Calculated properties

LAK on r2SCAN geometries run on amorphous InGaZnO4 quenched at 3 K/ps, O atom (neighbours Ga at 1.81 Å (which has 4 O), Zn at 1.94 Å (5 O), Zn at 1.99 Å (3 O); 2.85 Å from the defect) at an O vacancy (charge 0; the missing O was bonded to 1 In, 1 Ga and 1 Zn; nearest metals In at 1.7 Å, Zn at 2.0 Å, Ga at 2.1 Å, Zn at 2.8 Å and Ga at 3.1 Å) (remark: such values missed their lab check; a learned potential made the glass; it may ionize in a larger cell) finished: NQCC C_Q for ¹⁷O = 4.29 MHz, ηQ = 0.57